Task: estimate the r2SCAN+rVV10 result for a Zr atom (in C8H25N4Zr; bonded to 4 N, and to O of the surface) of reacted Zr(NMe2)4 (turned into C8H25N4Zr (with H from the slab, on O)) on Si$_{0.5}$Ge$_{0.5}$(100) passivated with OH on the Si end and H on the Ge end of every dimer, switching sides from one dimer to the next in the row (adsorption density 0.82 nm⁻²) (remark: one random arrangement of the alloy; other products may be lower).
Answer: shortest bond length Zr-N 2.06 Å, longest bond length Zr-N 2.54 Å, bond length Zr-O (to the surface) 2.03 Å and height above the adsorbate-free surface's top heavy atom 2.0 Å